Simulation summary

At the DFT-PBEsol level, Ta4Pd5Au (space group Cmmm) shows a volume per atom of 16 Å^3/atom. According to optB88-vdW, monoclinic Cd2BN2Cl (space group C2/c) has a formation enthalpy of -0.7 eV per atom. At the hybrid DFT (HSE06) level, KAu2 (space group Imma) shows a formation enthalpy of -0.2 eV per atom. According to DFT (LDA), In4Bi3Sb (space group P-43m) has a volume per atom of 36 Å^3/atom. At the SevenNet-0 (machine-learned potential) level, cubic IrW3 (space group Pm-3n) (at the lattice parameters of Cr3Ir) shows a min. optical phonon freq. at Γ (imag. as negative) of 117.9 cm⁻¹. At the MVS level, Ti2CoAl3 (space group P4/mmm) (on the lattice of Mn2CoAl3) shows a near-Fermi-level density of states (DOS, window half-width ≈ 0.2 eV) of 0.739 states/eV per atom. At the DFT-PBEsol level, monoclinic ordered CuIn0.5Ga0.5O2 (space group C2/m) shows a bulk modulus K of 148 GPa. According to r2SCAN+rVV10+SOC, tetragonal Al3Cu3NbW (space group P4mm) has a volume per atom of 14 Å^3/atom.